DFT results

TaZrMo2P4 (#25)
functional: r2SCAN
room-temperature resistivity: 37.8 μΩ-cm

TiPtPd2 (#123), fixed HfPtPd2 cell
functional: r2SCAN
room-temperature resistivity: 17.2 μΩ-cm

NbRuRhCu (Pmmm)
functional: PBEsol
room-temperature resistivity: 26.2 μΩ-cm

Ti3W3Au2 (#155)
functional: r2SCAN
remark: doubtful
room-temperature resistivity: 166.7 μΩ-cm

MoAg (#11)
functional: r2SCAN
room-temperature resistivity: 17.6 μΩ-cm

Ag2PtCu2Al3 (Cmm2), on the lattice of Ir2PtCu2Al3
functional: PBEsol
room-temperature resistivity: 9.1 μΩ-cm

Rh4TiAl5 (#123)
functional: PBEsol
room-temperature resistivity: 15.9 μΩ-cm

Ti4BN3 (#221)
functional: PBEsol
room-temperature resistivity: 22.9 μΩ-cm

AgPt3 (#47)
functional: r2SCAN
room-temperature resistivity: 15.2 μΩ-cm

CaRhSi (#129)
functional: PBEsol
room-temperature resistivity: 18.0 μΩ-cm

Sc3Ga4Si2 (#189)
functional: r2SCAN
room-temperature resistivity: 40.7 μΩ-cm

AgZnIn (#216)
functional: r2SCAN
room-temperature resistivity: 11.5 μΩ-cm

V4C2SSe (#187)
functional: r2SCAN
room-temperature resistivity: 53.4 μΩ-cm

Sc2TeS (#194), ε_biax = -2.4% in the (0001) plane
functional: r2SCAN
room-temperature resistivity: 26.8 μΩ-cm

LaPd2Al (Pmmn)
functional: r2SCAN
room-temperature resistivity: 26.3 μΩ-cm

Zr2TaIr (#131)
functional: PBEsol
room-temperature resistivity: 53.0 μΩ-cm

NiAuSn2 (#164)
functional: r2SCAN
room-temperature resistivity: 10.7 μΩ-cm

L12 TaIr3 (Pm-3m)
functional: r2SCAN
room-temperature resistivity: 7.8 μΩ-cm

Y3PSe2 (#164)
functional: PBEsol
room-temperature resistivity: 22.0 μΩ-cm

HfNb2WN4 (Pmm2)
functional: PBEsol
room-temperature resistivity: 32.7 μΩ-cm

Al2LaInSi (#107)
functional: r2SCAN
room-temperature resistivity: 40.0 μΩ-cm

CaCoRuGe2 (#119)
functional: r2SCAN
room-temperature resistivity: 28.2 μΩ-cm

LuScSe2 (R3m)
functional: PBEsol
room-temperature resistivity: 43.9 μΩ-cm

SrMg2Zn2Ga2 (#166)
functional: PBEsol
room-temperature resistivity: 16.1 μΩ-cm